Crystal & Space group & Theory & Remark & Result \\
\hline
Mn3Al2Sn5Si4 & P4/mmm & r2SCAN & - & net spin moment 0.00 μ_B/atom \\
Nd$_{2}$ZrVO$_{6}$ & #14 & r2SCAN & 4f moments left out & largest atom-resolved magnetic moment 2.12 Bohr magnetons; saturation magnetisation μ_0M_s 0.00 T; lowest energy among non-FM spin configurations, referenced to FM -8 meV per magnetic atom \\
CrZr$_{2}$AsSe$_{4}$ & #156 & r2SCAN+rVV10 & - & ρ 5.58 g/cc; signed distance to the hull of all other phases (positive above) 6 meV atom⁻¹; cohesive energy 4.97 eV per atom; N(E$_{F}$) 0.10 per eV per atom \\
NiPt$_{2}$Zn & #123 & r2SCAN & - & net spin moment 0.30 μ_B/atom \\